crystal & space group & case & method & remark & result \\
\hline
c-silicon & - & copper-zinc pair (Cu$_{\mathrm{i}}$–Zn$_{\mathrm{Si}}$), M$_{tot}$ = 1 μ_B at q = 0, M$_{tot}$ = 0 μ_B at q = -1 & DD-r2SCAN & such values missed their lab check & E$_{em}$^vert (e⁻ capture, initial q = 0) 0.68 eV; vertical electron photoionization energy of the defect in charge state -1 0.87 eV; vertical luminescence energy for valence-band hole capture, initial defect charge -1 0.28 eV; vertical photoionisation energy for hole release from charge state 0 0.47 eV \\
4H-silicon carbide & - & hydrogen-vacancy pair (H$_{\mathrm{i}}$–V$_{\mathrm{Si}}$), at a hexagonal (h) Si lattice site, total spin moment 1 μB in the 0 charge state and 2 μB in the -1 charge state & DD-r2SCAN & may be a broken-symmetry spin state; the spin is unsure; such values missed their lab check & E$_{em}$^vert (e⁻ capture, initial q = 0) 1.55 eV; vertical electron photoionization energy of the defect in charge state -1 2.10 eV; vertical luminescence energy for valence-band hole capture, initial defect charge -1 1.40 eV; vertical photoionisation energy for hole release from charge state 0 1.96 eV \\
alpha-alumina & - & substitutional lithium impurity at the aluminum site, M$_{tot}$ = 2 μ_B at q = +2, M$_{tot}$ = 1 μ_B at q = +1 & HISS & such values missed their lab check & E$_{em}$^vert (e⁻ capture, initial q = +2) 6.96 eV; vertical photoionisation energy for hole release from charge state +2 2.49 eV \\
monoclinic HfO2 & P21/c & Ta on Hf's site next to interstitial H, net spin 1 μB at charge +1 and 0 μB at charge 0, in a metastable form at charge +1 & HSE06 & one charge is never the lowest (negative U); a lower electronic state was found; the host also self-traps holes; such energies were too low in their lab check & vertical luminescence energy for valence-band hole capture, initial defect charge 0 0.75 eV \\
beta-Si3N4 & P63/m & Ge on Si's site next to P on Si's site, net spin 0 μB at charge +1 and 1 μB at charge 0 & HISS & one charge is never the lowest (negative U); such values missed their lab check & E$_{em}$^vert (e⁻ capture, initial q = +1) 0.17 eV; vertical electron photoionization energy of the defect in charge state 0 3.07 eV; vertical luminescence energy for valence-band hole capture, initial defect charge 0 3.56 eV; vertical photoionisation energy for hole release from charge state +1 6.46 eV \\
cubic gallium phosphide & - & substitutional tantalum impurity at the gallium site, M$_{tot}$ = 0 μ_B at q = +2, M$_{tot}$ = 1 μ_B at q = +1 & r2SCAN & such energies were too low in their lab check & E$_{em}$^vert (e⁻ capture, initial q = +2) 1.59 eV; vertical electron photoionization energy of the defect in charge state +1 1.82 eV; vertical photoionisation energy for hole release from charge state +2 0.26 eV \\
monoclinic gallium oxide & - & substitutional tantalum impurity at the gallium site, Ga site, CN = 6 (O), d$_{avg}$ = 2.00 Å, M = 0 μB (q = +2), 1 μB (q = +1) & r2SCAN & one charge would lose its carrier to a band; the host also self-traps holes; such energies were too low in their lab check & vertical luminescence energy for valence-band hole capture, initial defect charge +1 2.11 eV \\
wurtzite aluminum nitride & P6$_{3}$mc, no. 186 & vacancy-zinc pair (V$_{\mathrm{N}}$–Zn$_{\mathrm{Al}}$), M$_{tot}$ = 0 μ_B at q = +2, M$_{tot}$ = 1 μ_B at q = +1 & DD-r2SCAN & such values missed their lab check & E$_{em}$^vert (e⁻ capture, initial q = +2) 3.55 eV; vertical electron photoionization energy of the defect in charge state +1 6.00 eV; vertical luminescence energy for valence-band hole capture, initial defect charge +1 0.65 eV; vertical photoionisation energy for hole release from charge state +2 3.10 eV \\
molybdenite (molybdenum disulfide) & P6$_{3}$/mmc, no. 194 & substitutional nitrogen impurity at the sulfur site, M$_{tot}$ = 1 μ_B at q = 0, M$_{tot}$ = 0 μ_B at q = -1 & HSE06 & such energies were too low in their lab check & E$_{em}$^vert (e⁻ capture, initial q = 0) 1.06 eV; vertical electron photoionization energy of the defect in charge state -1 1.12 eV; vertical luminescence energy for valence-band hole capture, initial defect charge -1 0.21 eV; vertical photoionisation energy for hole release from charge state 0 0.27 eV \\
wurtzite gallium nitride & P6$_{3}$mc, no. 186 & vacancy-indium pair (V$_{\mathrm{Ga}}$–In$_{\mathrm{Ga}}$), N↑ − N↓ equivalent to 2 μB at q = -1 and 1 μB at q = -2, higher-lying local minimum at q = -2 & HISS & such values missed their lab check & E$_{em}$^vert (e⁻ capture, initial q = -1) 1.03 eV; vertical electron photoionization energy of the defect in charge state -2 2.45 eV; vertical luminescence energy for valence-band hole capture, initial defect charge -2 1.61 eV; vertical photoionisation energy for hole release from charge state -1 3.03 eV \\
hexagonal La2O3 & P-3m1 & C on La's site, net spin 1 μB at charge 0 and 0 μB at charge -1, in a metastable form at charge 0 & DD-r2SCAN & it has rearranged away from the named sites; one charge is never the lowest (negative U); such values missed their lab check & E$_{em}$^vert (e⁻ capture, initial q = 0) 0.91 eV; vertical electron photoionization energy of the defect in charge state -1 4.87 eV \\
cubic zinc sulfide & - & substitutional chromium impurity at the zinc site, M$_{tot}$ = 4 μ_B at q = 0, M$_{tot}$ = 5 μ_B at q = -1 & DD-r2SCAN & such values missed their lab check & E$_{em}$^vert (e⁻ capture, initial q = 0) 0.73 eV; vertical electron photoionization energy of the defect in charge state -1 1.29 eV; vertical luminescence energy for valence-band hole capture, initial defect charge -1 2.65 eV; vertical photoionisation energy for hole release from charge state 0 3.21 eV \\
diamond-cubic Ge & Fd-3m & P on Ge's site next to a vacancy of Ge, net spin 1 μB at charge -2 and 0 μB at charge -3 & HISS & such values missed their lab check & E$_{em}$^vert (e⁻ capture, initial q = -2) 0.11 eV; vertical electron photoionization energy of the defect in charge state -3 0.35 eV; vertical luminescence energy for valence-band hole capture, initial defect charge -3 0.71 eV; vertical photoionisation energy for hole release from charge state -2 0.95 eV \\
zinc-blende SiGe & - & vacancy-phosphorus pair (V$_{\mathrm{Si}}$–P$_{\mathrm{Si}}$), ordered alloy, total magnetic moment 2 μB for q = -1 and 1 μB for q = -2 & HSE06 & the same atoms are lower as another defect; the spin is unsure; such energies were too low in their lab check & E$_{em}$^vert (e⁻ capture, initial q = -1) 0.11 eV; vertical electron photoionization energy of the defect in charge state -2 0.46 eV; vertical luminescence energy for valence-band hole capture, initial defect charge -2 0.63 eV; vertical photoionisation energy for hole release from charge state -1 0.98 eV \\
c-boron nitride & - & interstitial nitrogen, M$_{tot}$ = 2 μ_B at q = +1, M$_{tot}$ = 1 μ_B at q = 0 & HISS & such values missed their lab check & E$_{em}$^vert (e⁻ capture, initial q = +1) 3.78 eV; vertical electron photoionization energy of the defect in charge state 0 5.16 eV; vertical luminescence energy for valence-band hole capture, initial defect charge 0 1.49 eV; vertical photoionisation energy for hole release from charge state +1 2.87 eV \\
fluorite calcium fluoride & - & calcium-site vacancy, M$_{tot}$ = 1 μ_B at q = -1, M$_{tot}$ = 0 μ_B at q = -2 & HISS & such values missed their lab check & E$_{em}$^vert (e⁻ capture, initial q = -1) 4.16 eV; vertical electron photoionization energy of the defect in charge state -2 10.14 eV; vertical luminescence energy for valence-band hole capture, initial defect charge -2 0.46 eV; vertical photoionisation energy for hole release from charge state -1 6.43 eV \\